First-principles data

W₆S₈TeSe₃ in Cm by r2SCAN+D3(BJ) (remark: doubtful: it includes the strain energy of another functional's geometry) -> formation energy per atom -0.78 eV per atom
RbPtO6I in P312 by MACE-MPA-0 (machine-learned potential) -> formation energy per atom -0.89 eV per atom
Ta-Al-Cu compound TaAlCu₄ in F4̄3m by PET-OMat-S (machine-learned potential) -> formation energy per atom 0.05 eV per atom
La2Pd5Pt7Sb2 in Fmm2 by PET-MAD-S 1.6 (machine-learned potential) -> formation energy per atom -0.58 eV per atom